r2SCAN+rVV10 run on H-covered AlN(000-1), reaction GeH4(g) + H* → GeH3* + H2(g) (exchange with a surface group; the molecule's Ge atom gives one of its own H atoms to the leaving group, and takes the surface's) at a surface N atom, H on three top atoms in four, 1.00 nm² cell finished: equilibrium length of the product's newly created Ge-N bond = 1.87 angstrom, equilibrium length of the product's newly created Ge-H bond = 1.53 angstrom